First-principles data

We ran r2SCAN+rVV10 on a surface Si atom (bonded to O and 2 C, and to F of the adsorbate; 1.4 Å below the adsorbate-free surface's top heavy atom) beside reacted SiF4 (split into CH3F3Si (with CH3 from the slab, with no bond to the surface) and F (on Si)) on α-cristobalite SiO2(101) with 2.4 OSiMe3 and 2.4 OH per nm² (coverage 0.61 per nm²) (remark: one of several forms of this termination; other products may be lower) and found that its bond distance R(Si–O) is 1.63 Å, its bond distance R(Si–C) is 1.84 Å and its interatomic distance of the Si-F bond (substrate to adsorbate) is 1.62 Å.